Calculated properties

[DSH] NbSe2H (space group R3m), cell parameters taken from NbS2H: calculated smallest direct gap = 2.341 eV